First-principles data

Calculations on the (001) surface of V11Mo in Immm (6.3 Å film) with HSE06 hybrid DFT yield a theoretical VBM–CBM gap of 0.00 eV.
Calculations on neutral H in an interstitial position (H<sub>i</sub>) in BiCa<sub>2</sub>O<sub>6</sub>Sn in R3, No. 146 (relative to the pure elements, supercell of 30 atoms) with DFT-LDA (remark: doubtful: it includes the strain energy of another functional's geometry) yield an energy of formation of 0.59 eV.
Calculations on LaMgZn in P-62m, No. 189 with GGA-PBEsol yield a density of electronic states g(E) within roughly 0.2 eV on either side of the Fermi level of 0.932 states/eV per atom, a Voigt–Reuss–Hill shear modulus of 22.86 GPa, a VRH-averaged elastic modulus E of 59.12 GPa, an elastic constant C<sub>11</sub> of 67.13 GPa, an elastic constant C<sub>12</sub> of 35.00 GPa and an elastic constant C<sub>13</sub> of 36.05 GPa.
With PET-OMAD-S (machine-learned potential), we obtain for a neutral Ge-on-Pd antisite (site 2 of 3) in Sr2Pd4Ge3Si in P-4m2 (30-atom cell, from the pure elements) an energy of formation of 0.70 eV.
With revTPSS, we obtain for Co<sub>9</sub>Fe in P-6m2, No. 187 a density of electronic states g(E) within roughly 0.4 eV on either side of the Fermi level of 0.943 states/eV per atom, a DOS spin polarization near E<sub>F</sub> of -62.68 % and a highest spin magnetic moment among all atomic sites of 2.456 μ_B.
Calculations on Co4ZnGa3 in R-3m with GGA-PBEsol yield a formation energy of -0.29 eV per atom.
With PBEsol+D3(BJ), we obtain for the (100) surface of Au3GeSb in P-1 (8.5 Å film) (remark: doubtful: it includes the strain energy of another functional's geometry) an E<sub>surf</sub> of 1.17 J m-2.
Calculations on a neutral Rh-on-Ti antisite (Rh<sub>Ti</sub>) (next to 8 Ti) in Rh<sub>3</sub>Ti<sub>5</sub> in Im-3m, No. 229 (Rh-rich environment, 32 atoms per supercell) with HSE06 hybrid DFT (remark: doubtful: it includes the strain energy of another functional's geometry) yield an energy of formation of -3.15 eV.
With BEEF-vdW, we obtain for the (11-20) surface of Rh3Cu in R-3m (6.7 Å film) (remark: doubtful: it includes the strain energy of another functional's geometry) an E<sub>surf</sub> of 2.18 J m-2.
Calculations on the (100) Al<sub>9</sub>Nb<sub>2</sub>Ta surface in C2/m, No. 12 (d<sub>slab</sub> = 8.6 Å) with GGA-PBEsol yield an E<sub>surf</sub> of 2.44 J m-2.
With r2SCAN meta-GGA, we obtain for Hf<sub>2</sub>MoSi<sub>2</sub> in P4/mbm, No. 127 a mean atomic volume of 16.6 Å3/atom.
Calculations on CrMo<sub>2</sub>S<sub>2</sub>Se<sub>4</sub> in P3m1, No. 156 with CAM-B3LYP (remark: not the ground state; doubtful) yield a theoretical largest energy gap near the Fermi level of 0.422 eV and a theoretical HOMO-LUMO gap of 0.422 eV.